Calculated properties

PBE0-D3(BJ) on r2SCAN+rVV10 geometries gives the reaction Si-O + NH3 → Si-NH2 + H-O of one molecule with one Si-O bond in amorphous-phase SiO<sub>2</sub> (at the bond site of the lowest-energy saddle point identified) (remark: barely checked against measurements; a learned potential made the glass; probably about 0.2 eV too low, to judge by coupled cluster on molecules) a reaction barrier measured from the molecule's most stable state beside the bond of 0.54 eV. ωB97M-V//r2SCAN+rVV10 gives the reaction H2(g) + Cl* → H* + HCl(g) (exchange with a surface group; the two bonds swap partners) at a surface Si atom on chlorine-terminated Si(001)-2×1 surface, in-plane strain −3.0% (positive = tensile) (2.22 nm² slab cell) (remark: not checked against measurements) an energy barrier measured from the adsorbed state of 2.37 eV, a saddle-point energy relative to the separated reactants of 2.33 eV and a backward barrier from the adsorbed products of 1.79 eV. RPBE//r2SCAN+rVV10 predicts that the etch step (*N)2(*NH)Si(NH2) + HF(g) + HF(g) → (*N)2(*NH)SiF + HF(g) + NH3(g) (HF replacing NH2, with a second HF as the proton's relay) on β-Si<sub>3</sub>N<sub>4</sub>(0001) with a NH<sub>2</sub> coverage of 6.0 nm⁻² and a NH coverage of 6.0 nm⁻² (lateral cell area of 1.50 nm²) (remark: r2SCAN+rVV10 missed its lab check on barriers; a higher saddle may lie on the way; the saddle covers only a later part of the step) has a barrier height above an intermediate of 1.32 eV and a transition-state energy vs. reactants at infinite separation of 0.34 eV.